DFT results

DFT-HSE06 gives orthorhombic Mn-Ga-Al compound Mn3Ga2Al (Cmmm) (remark: doubtful) an atomic volume of 16.1 Å³/atom.
DFT-r2SCAN gives tetragonal Sr2MnSnO6 (strontium manganese tin oxide) (I4/m) ((001)-plane biaxial strain: -1.2%) a lowest q = 0 optical phonon frequency ν_opt (minus sign if imaginary) of 86.00 cm-1.